Computed values

When Sr$_2$NbO$_4$ [Pbam, No. 55] is calculated with r2SCAN+rVV10, the ρ$_{calc}$ is 5.44 g/cc, the E$_{hull}$ (compound itself excluded from the hull) is 88 meV atom⁻¹ and the cohesive energy per atom is 6.19 eV atom⁻¹.
We ran r2SCAN+rVV10 on SrNi2Ge [P63/mmc] and found that its ρ$_{calc}$ is 6.14 g/cc, its E$_{hull}$ (compound itself excluded from the hull) is 5 meV atom⁻¹, its cohesive energy per atom is 4.36 eV atom⁻¹ and its density of states at the Fermi level is 0.55 per eV per atom.